Computed values

According to r²SCAN+rVV10, In₂GaBi in P2₁/m has a reflectivity at 450 nm of 79 %, a reflectivity at 550 nm of 80 %, a reflectivity at 633 nm of 81 % and a reflectivity at 650 nm of 81 %.
At the r2SCAN meta-GGA level, Ti₂CoIr in Fm-3m shows a G-modulus of 86.8 GPa, a modulus of elasticity in tension of 228 GPa, a Poisson coefficient of 0.31, a mass density of 10.1 g/cm^3, an incompressibility K of 202 GPa and a universal elastic anisotropy (AU) of 0.19.
According to r²SCAN shifted to the HSE06 gap + SOC, BiZnO₂I in P2₁/m has an index of refraction for b-polarized light (589 nm) of 2.35, a n(589 nm) nearly ⊥ ab of 2.39 and a principal refractive index at 589 nm (7° from a) of 2.51.
According to r²SCAN+rVV10, C44H26 in P-1 has an elastic constant C11 of 15.9 GPa, an elastic constant C12 of 7.7 GPa, an elastic constant C13 of 11.6 GPa, an elastic constant C22 of 37.7 GPa, an elastic constant C23 of 12.3 GPa and an elastic constant C33 of 15.5 GPa.
At the r2SCAN meta-GGA level, Zr₄RuBi₂ in I4/mcm shows a 4d-projected local density of states at the Fermi level per eV per zirconium atom of 1.06, a 4d-projected local density of states at the Fermi level per eV per ruthenium atom of 0.77, a 6s-projected local density of states at the Fermi level per eV per bismuth atom of 0.006 and a 6p-projected local density of states at the Fermi level per eV per bismuth atom of 0.089.
According to r2SCAN meta-GGA, CaMg₇ in P-6m2 has an average Bader volume of Ca of 16.4 Å3 and an average Bader volume of Mg of 26.0 Å3.
According to HSE06 hybrid DFT, Hf4GeC3 in P63/mmc has a calculated band-gap energy of 0.00 eV.
At the r2SCAN meta-GGA level, Ba₅V₂O₄S₈ in Cmce shows a calculated band-gap energy of 1.39 eV.
According to r2SCAN meta-GGA, Sr₂Ag₁₇ in R-3m has a main component Vzz of the EFG tensor at Sr of 1.63 ×10²¹ V/m², a strontium electric field gradient (EFG) asymmetry parameter of 0.00, a magnitude of CQ(Sr) of 12.0 MHz and a maximum strontium nuclear quadrupole resonance (NQR) frequency of 2.00 MHz.
At the r2SCAN meta-GGA level, YRhCu₄ in Cmmm shows an elastic constant C11 of 208 GPa, an elastic constant C12 of 107 GPa, an elastic constant C13 of 90.0 GPa, an elastic constant C22 of 213 GPa, an elastic constant C23 of 98.7 GPa and an elastic constant C33 of 262 GPa.
According to r2SCAN meta-GGA, Zr₂NbGa in P4/mmm has a real part ε1 of the complex permittivity for 633 nm light of -1.9 and an ε″(633 nm) of 24.
According to r²SCAN+rVV10, PdCr(NH₃)₄O₄ in I4₁/amd has an electron effective mass of 12.00 m₀.
According to r2SCAN meta-GGA, Ba₂Cu₂NpS₅ in C2/m has a main component Vzz of the EFG tensor at Ba of -5.75 ×10²¹ V/m², a barium electric field gradient (EFG) asymmetry parameter of 0.83, a magnitude of CQ(Ba) of 32.8 MHz, a maximum barium nuclear quadrupole resonance (NQR) frequency of 18.2 MHz, a main component Vzz of the EFG tensor at Cu of 1.89 ×10²¹ V/m² and a copper electric field gradient (EFG) asymmetry parameter of 0.07.
According to r2SCAN meta-GGA, NaCrAsO in Pmma has a volume magnetization μ0M of 0.35 T and a spin polarization at EF of 88 %.
At the r²SCAN+rVV10 shifted to the HSE06 gap level, C₄H₄BrN₂O₃Rb in P2₁/c shows a direct absorption onset at α = 1 μm⁻¹ of 4.48 eV, a calculated absorption onset relative to the band gap of 0.06 eV, a direct absorption onset at α = 10 μm⁻¹ of 4.98 eV, an α at 589 nm (direct transitions only) of 0.00 per μm and a photovoltaic efficiency limit of a 0.5 μm film from direct optical transitions of 0.0 %.
According to r2SCAN meta-GGA, Y3ZrO6 in R-3 has a G-modulus of 61.8 GPa, a modulus of elasticity in tension of 163 GPa, a Poisson coefficient of 0.32, a mass density of 5.21 g/cm^3, an incompressibility K of 152 GPa and a universal elastic anisotropy (AU) of 0.31.
At the r2SCAN meta-GGA level, Y₃FeSe in P2₁/m shows a ρλ product along the least favorable axis of 141 ×10⁻¹⁶ Ω m².
At the r²SCAN+rVV10 level, Cs5Bi2At in I4/mcm shows a mean atomic volume of 52.6 Å³/atom.
At the r2SCAN meta-GGA level, PbYIO₆ in P-31c shows an energy offset between the first and second valence bands of 0.91 eV.
At the r2SCAN meta-GGA level, La₂Mg₄CuAg in Amm2 shows an elastic constant C11 of 67.2 GPa, an elastic constant C12 of 40.1 GPa, an elastic constant C13 of 29.6 GPa, an elastic constant C22 of 71.4 GPa, an elastic constant C23 of 37.9 GPa and an elastic constant C33 of 81.9 GPa.
At the r²SCAN+rVV10 level, Sr2YHfAs4 in P2/m shows a ρλ product along the least favorable axis of 52.5 ×10⁻¹⁶ Ω m².
At the r2SCAN meta-GGA level, CuAuSb in F-43m shows an unscreened plasma energy of the conduction electrons of 7.83 eV, a first (lowest) plasmon energy of 13.21 eV, a solar absorptance at zero transmittance of 28 %, a visible transmittance T_vis at a film thickness of 10 nm of 12 % and an average interband dielectric loss factor ε″ over the 800–2500 nm band of 17.
According to r2SCAN meta-GGA, MgZrPt2Sb2 in I-42d has an effective hole mass parallel to the ab plane of 0.47 m₀ and a hole effective mass along the c axis of 0.17 m₀.
According to r2SCAN meta-GGA, Nb₂S in C2/m has a mean Bader effective charge QB of Nb of 0.60 e and a mean Bader effective charge QB of S of -1.20 e.